Task: estimate the r²SCAN+U result for Mg2Cr(PO4)2 (space group P-1).
Answer: average volume per atom 11.3 Å³/atom

Task: estimate the r2SCAN meta-GGA result for tetragonal AsScV (space group I4/mmm).
Answer: net magnetization 0.00 μ_B/atom

Q: What does DFT (PBE) give for tetragonal F2HNa (space group I4/m) (non-spin-polarized)?
A: The shear modulus of elasticity is 4 GPa and the elastic modulus (E) is 12 GPa.

Task: estimate the r²SCAN+rVV10 result for triclinic F2InO4Re (space group P-1).
Answer: density 5.57 g/cc, energy relative to the most stable decomposition products 33 meV per atom and energy of cohesion 5.03 eV atom⁻¹

Task: estimate the DFT (PBEsol) result for KTlO2 (space group R-3m).
Answer: average volume per atom 15.6 Å³/atom

Q: What does r2SCAN meta-GGA give for monoclinic BeLi4N2 (space group Cm)?
A: The density is 1.81 g/cc and the energy of cohesion is 3.41 eV atom⁻¹.

Task: estimate the r²SCAN+rVV10 result for tetragonal Ba2CrIO3 (space group P4/nmm).
Answer: formation enthalpy -2.60 eV atom⁻¹

Q: What does r²SCAN+rVV10 give for rhombohedral Cl6CsV (space group R-3m)?
A: The net magnetization is 0.00 μ_B/atom.